Calculated properties

At the r²SCAN+rVV10 level, amorphous Ge6Se74Te20 (remark: a learned potential made the glass; this method failed its lab check; its conductivities tend to be low) shows an Allen-Feldman thermal conductivity at 300 K of 0.138 W/mK and a 300 K thermal diffusivity of 0.110 mm²/s.
According to r²SCAN+rVV10, non-crystalline Si₀.₇₈Al₀.₂₂O₀.₆₆₇N₀.₈₁₅ (remark: a learned potential made the glass; this method failed its lab check; its conductivities tend to be low) has an Allen-Feldman thermal conductivity at 300 K of 1.22 W/mK and a 300 K thermal diffusivity of 0.590 mm²/s.